First-principles data

Q: What does PBEsol give for ZnHOF (space group Pmn2$_1$) (remark: without LO-TO splitting)?
A: The highest optical phonon frequency at Γ is 3255 cm^-1.

Task: estimate the PBEsol result for YScPdCu (space group F-43m).
Answer: ΔH$_f$ -0.5 eV/atom

Q: What does r²SCAN+rVV10 give for Hg2MnZnS2Se2 (space group P1)?
A: The hole effective mass (harmonic mean over directions) is 0.330 m_0 and the max. atomic spin moment m$_s$ is 4.353 μ_B.

Task: estimate the PBEsol result for ScRbTe$_2$ (space group R-3m) (+0.5% uniaxial strain along [1-100]).
Answer: average volume per atom 33 Å^3/atom